Calculated properties

HCO adsorbed on the Ru(0001) surface precovered with 9.8 × 10^14 CO/cm², A = 1.02 nm²; r²SCAN+rVV10//rev-vdW-DF2 (remark: the same calculation in rev-vdW-DF2 missed its lab check on clean surfaces); E_form (ref. CH4(g), H2O(g), H2(g)): 1.49 eV
Ir(CH2CHCH2)2(CH2CCH2)/IrSi(011), Si-terminated, axes b < a < c; RPBE//rev-vdW-DF2 (remark: the same calculation in rev-vdW-DF2 missed its lab check); formation energy relative to Ir(s), CH4(g) and H2(g): 10.84 eV
O adatom on Rh(211) precovered with 15.0 O atoms per nm², A = 1.07 nm²; rev-vdW-DF2 (remark: this method missed its lab check on clean surfaces; the search may have missed a lower arrangement of the layer); formation energy w.r.t. H2O(g) + H2(g): 1.96 eV; E_ads − E_ads(clean surface), positive if weaker: 1.87 eV
OH adsorbed on Al/Ir-terminated IrAl(110); rev-vdW-DF2 (remark: this method missed its lab check); formation energy w.r.t. H2O(g) + H2(g): -0.59 eV
interstitial H near the interface of amorphous SiO2 on amorphous InGaZnO4 (model 2), depth 2.0 Å in a-SiO2 from interface 2, 1 O bonds at charge +1, 1 Ga + 1 In bonds at charge -1, Fermi level at the a-InGaZnO4 valence-band maximum, referenced to H2 molecules; DFT (r2SCAN) (remark: one site in one model; not checked against measurements); ΔHf (q = +1): -2.36 eV
atomic H adsorbed on Ir(111) precovered with 16.5 Si per nm², 1.03 nm² cell; RPBE//rev-vdW-DF2 (remark: the same calculation in rev-vdW-DF2 missed its lab check on clean surfaces; the layer has a lower arrangement that the search missed; the layer is metastable); formation energy referenced to gas-phase H2: -0.54 eV; E_ads − E_ads(clean surface), positive if weaker: -0.17 eV
acac adsorbed on Al/Ni-terminated NiAl(110), acac: acetylacetonate; rev-vdW-DF2 (remark: this method missed its lab check); E_form (ref. CH4(g), H2O(g), H2(g)): 4.01 eV
N_O in amorphous In-Zn oxide (In:Zn = 5:1), O site, original bond lengths 1.90 Å (Zn), 2.09 Å (In), 2.22 Å (In), Fermi energy at the CBM, relative to ½N2 and ½O2; DD-PBE0 (remark: a learned potential made the glass; not checked against measurements, and a related check on crystals missed; a single hole may be bound too weakly; one site in one model); charged-state formation energy (q = 0): 4.50 eV